Calculated properties

formula; symmetry; system; functional; remark; result
Fe1 Ni9 V2; Immm; -; DFT-r2SCAN; -; magnetic moment 0.4 μB per atom
Be2 Cd1 Hg2 O5; R3m; -; DFT-HSE06; -; calculated energy gap 1.0 eV
GaSiIO6; P312; -; DFT (LDA); -; effective mass of electrons 0.50 m₀
Er1 Lu1 O8 V2; I4̄; -; DFT-r2SCAN; -; formation energy from the elements -3.3 eV atom⁻¹
Bi1 Cd1 K2 Sb1 Sr1; I2₁2₁2₁; on the lattice of K2CaCdBiSb; SevenNet-l3i5 (machine-learned potential); without LO-TO splitting; maximum zone-center phonon frequency (no LO-TO splitting) 144 cm⁻¹
Hg1 Mg6 Se3 Te4; R3m; -; DFT (LDA); -; formation energy from the elements -0.8 eV atom⁻¹
Hf1 Mn3 Ti2 V6; Immm; -3.6% biaxial strain in the (001) plane, other dimensions held; HISS; -; calculated energy gap 0.0 eV
H5NF2; Imm2; -; r²SCAN+D3(BJ); without LO-TO splitting; maximum zone-center phonon frequency (no LO-TO splitting) 3408 cm⁻¹
Hf1 In1 N2; P4/mmm; -; BLYP; -; average DOS within approximately ±0.4 eV of the Fermi level 0.279 states/eV per atom
Ba2PtCu; R3m; -; SevenNet-0 (machine-learned potential); -; "elastic modulus C11 43.36 GPa; elastic modulus C12 25.19 GPa; elastic modulus C13 -0.04 GPa; elastic modulus C33 -0.11 GPa; elastic modulus C44 -0.04 GPa"
Al1 Pt2 Y1; R3̄m; -; DFT-PBEsol; -; formation energy from the elements -1.1 eV atom⁻¹
Br1 I2; C2; +3% uniaxial strain along [010], other dimensions held; rVV10; -; lowest optical phonon frequency at Γ (imaginary shown as negative) 25.13 cm⁻¹